Calculated properties

- La3YO6 in R-3, nitrogen substitutional on oxygen (site 1 of 2), substitution level 1/24: PBEsol calculated energy separation between the highest filled and lowest empty states 0.487 eV
- Na2BaSiSe4 in I-42m, neutral selenium-on-silicon antisite defect, supercell size: 32 atoms: HSE03 calculated largest energy gap near the Fermi level 1.611 eV, calculated energy separation between the highest filled and lowest empty states 1.611 eV
- In2Al2N3P in P3m1, (11-20) surface, 5.1 Å thick: PBEsol ionization energy 5.08 eV
- Sc4CN in C2/m: PBEsol minimum optical phonon frequency ω_min at the Γ point (imaginary modes negative) 194.3 cm-1
- CaTl2Br4 in C2/m: HISS calculated minimum direct band gap 4.738 eV, direction-averaged hole mass m_h (harmonic mean) 1.024 m0
- LiBa2RuO6 in Fm-3m: SevenNet-0 (machine-learned potential) E_f -1.91 eV/atom
- W4MoO12 in I4/mmm, neutral tungsten vacancy defect, supercell size: 34 atoms: HSE06 (remark: doubtful) net μ_spin per cell 4.949 Bohr magnetons
- Ba4SeSTe2 in Pmm2: TASK direction-averaged hole mass m_h (harmonic mean) 0.610 m0
- TaMoSe2Te2 in P3m1, bromine substitutional on tellurium (site 1 of 4), substitution level 1/12: HSE06 (remark: doubtful) net μ_spin per cell 5.246 Bohr magnetons, largest atomic spin magnetic moment 0.523 Bohr magnetons
- Ti2C, film, in (100) orientation,, approx. thickness 10 Å, Cr instead of the outermost Ti: HISS net magnetic moment μ 0.48 μB/atom
- LiAg3Ru2O6 in C2/m, (010) surface, 4.4 Å thick: r2SCAN electron affinity (EA) 5.60 eV
- CsCl-type RuSi in Pm-3m, lead substitutional on ruthenium, Pb doping level: 25%: PBEsol+DMFT largest screened d-shell local moment in the paramagnetic phase 0.106 Bohr magnetons, maximum short-time (τ = 0) d-shell moment 1.458 Bohr magnetons
- Sc2RuPd in P4/mmm, (110) surface, 6.8 Å film: r2SCAN N(E) within ~0.2 eV of E_F 0.683 states/eV per atom
- Zr2TaNbTe8 in P-3m1, neutral zirconium vacancy defect, 36-atom supercell, elemental reference states: optB88-vdW (remark: doubtful: it includes the strain energy of another functional's geometry) E_form 4.68 eV
- YScInAl in P4mm, neutral scandium vacancy defect, supercell size: 32 atoms: HSE03 N(E) within ~0.4 eV of E_F 0.492 states/eV per atom
- BSiGeAs in P-4: PBEsol E_f 0.01 eV/atom